When platinum incorporated on the silver sublattice in Ca4AuAg2 (R-3m, No. 166) (sublattice concentration 1/8) is calculated with SCAN+rVV10 (remark: doubtful: it includes the strain energy of another functional's geometry), the substitution energy is -1.7 eV.

We ran HSE06 on Br substituting for S (site 1 of 3) in AgCu2PS4 (Pmn21) (1 in 16) (remark: doubtful: it includes the strain energy of another functional's geometry) and found that its substitution energy is 1.0 eV.